DFT results

When one CO2 molecule in compacted SiO2 glass is calculated with r²SCAN+rVV10 (remark: not checked against measurements; the glass is a bond-switching model), the median over 5 cells of the minimum solution energy (relative to the free gas, negative if bound) is -0.24 eV and the ΔE_sol with ZPE (most stable site, relative to the free gas, < 0 if bound, median of 5 cells) is -0.20 eV.